Simulation summary

Task: estimate the PET-OMat-S (machine-learned potential) result for CsHgSbSe₃ (space group Cmc2₁).
Answer: energy of formation -0.53 eV per atom

Task: estimate the r²SCAN result for a sheet of BiSbSe₂Te (remark: doubtful).
Answer: ionization potential 5.31 eV

Task: estimate the PBE result for the (112̄0) surface plane of Ge₅Si (space group P3m1) (6.1-Å-thick slab passivated with hydrogen).
Answer: distance between the film's outermost nuclei other than H 3.996 Å and shortest distance between two atoms other than H 2.411 Å

Q: What does PBE give for the (010) surface of FeCoB2 (space group Pmc21) (7.9 Å film)?
A: The net moment is 0.51 μB per atom.